DFT results

HSE06-D3(BJ)//r²SCAN+rVV10 gives the reaction O-SbCl2* + H2O + H2O → O-SbCl(OH)* + HCl + H2O (co-reactant's ligand exchange; following O-H* + SbCl3 → O-SbCl2* + HCl; the grafted Sb is bonded to one O of the surface) on SiO2(101) surface (α-cristobalite) bearing 4.9 OH/nm² as single silanols (1.63 nm² cell) (remark: not checked against measurements) a co-adsorption energy of both molecules before reaction (negative if bound) of -1.25 eV, a reaction energy (from the separated reactants to the separated products) of 0.63 eV, a reaction energy (from the separated reactants to the separated products, at the best site found) of 0.41 eV, a reaction energy (from the separated reactants to the adsorbed products, before desorption) of -0.64 eV and a desorption energy of both gaseous products of 1.27 eV.

r²SCAN+rVV10 predicts that the etch step (*N)2(*NH)Si(OH) + H2O(g) + NH3(g) → (*N)2Si(OH)2···*NH2 + NH3(g) (H2O adding across the Si-N back bond (to *NH), with NH3 as the proton's relay) on β-Si3N4(0001) surface with 6.0 NH2 groups and 6.0 NH groups per nm² (1.50 nm² cell) (remark: not checked against measurements) has a co-adsorption energy of both molecules before reaction (negative if bound) of -0.96 eV, a reaction energy (from the separated reactants to the separated products) of 1.16 eV, a reaction energy (from the separated reactants to the separated products, at the best site found) of 0.96 eV and a reaction energy (from the separated reactants to the adsorbed products, before desorption) of 0.70 eV.

RPBE//r²SCAN+rVV10 predicts that the etch step (*GeH)(*Si)2Si(OH) + HF(g) + HF(g) → (*GeH)(*Si)SiF(OH) + *SiH + HF(g) (HF breaking the Si-Si back bond, with a second HF as the proton's relay) on Si0.5Ge0.5(100), with OH on each dimer's Si and H on its Ge, on alternate sides of the row (at the Si that starts bonded to O at 1.66, Si at 2.35, Si at 2.36 and Ge at 2.47 Å, whose 2.35 Å bond breaks, 1.22 nm² cell) (remark: not checked against measurements; one random arrangement of the alloy) has a co-adsorption energy of both molecules before reaction (negative if bound) of -0.68 eV, a reaction energy (from the separated reactants to the separated products) of -0.09 eV, a reaction energy (from the separated reactants to the separated products, at the best site found) of -0.52 eV and a reaction energy (from the separated reactants to the adsorbed products, before desorption) of -0.24 eV.